First-principles data

DFT (PBEsol) predicts that MgHg₄S₃Te₂ (space group R3m) has a volume of 28.5 Å³/atom.
SOGGA11-X gives MgAl2Se4 (space group Cccm) a calculated band gap of 3.84 eV.
HISS predicts that Rb₅KO₂Te (space group P4/mmm) has a calculated band gap of 1.66 eV.
HISS predicts that Y₄C₂SbP (space group P6̄m2) has a calculated band gap of 0.00 eV.
MACE-MPA-0 (machine-learned potential) predicts that Rb2CuAuC4 (space group Pmmm) (remark: doubtful: it relaxed to a cell whose proportions differ from the given one's by over 8%) has a volume of 25.1 Å³/atom.
BEEF-vdW gives L12 CrPt3 (space group Pm-3m) (-0.75% biaxial strain in the (001) plane) a density of states within about 0.2 eV of the Fermi level of 1.340 states/eV per atom, a spin polarisation near the Fermi level of 54.26 %, a largest spin moment on one atom of 2.864 μB, an energy relative to the unstrained cell of 1.514 meV/atom and a mean in-plane stress, positive in tension of -2.106 GPa. In the lab, unstrained CrPt3 (Pm-3m) shows an ordered moment of 2.22 μB (for Cr, 300 K, ordered alloy).
HSE06 hybrid DFT predicts that Ag₄Cd₂InGa (space group Cmmm) (remark: without LO-TO splitting) has a highest zone-center phonon of 155 cm-1.
r²SCAN0 gives In₄As₃Bi (space group P4̄3m) (remark: doubtful: the cell isn't fully relaxed) a volume of 30.0 Å³/atom.
HSE06 hybrid DFT gives W4TiC5 (space group P-6m2) (remark: doubtful: it includes the strain energy of another functional's geometry) a formation energy of -0.21 eV/atom.
MACE-MPA-0 (machine-learned potential) predicts that BiSeO (space group I4/mmm) (remark: without LO-TO splitting) has a highest zone-center phonon of 372 cm-1.
vdW-DF-cx predicts that AuSnSb (space group P3m1) (under an applied pressure of 1.5 GPa) has a lowest optical phonon at the zone centre (negative if imaginary) of 94.15 cm⁻¹.
DFT-LDA gives YCuNiGe2 (space group I-4m2) a calculated band gap of 0.00 eV.